First-principles data

Formula  Symmetry  System  Functional  Remark  Highest optical phonon frequency at Γ [cm⁻¹]
IrRhPt₁₀ intermetallic  I4/mmm, #139  +3% equibiaxial strain in (001)  r²SCAN  without LO-TO splitting  197
Ag₂CdSiSSe₃  Cm, #8  -  r²SCAN  without LO-TO splitting  472
Ag₂GeTe₃  Imm2, #44  -  PET-OMat-S (machine-learned potential)  without LO-TO splitting  209
CdZn₃Te₄ (cadmium zinc telluride)  P4̄m2, #115  -  r²SCAN  without LO-TO splitting  191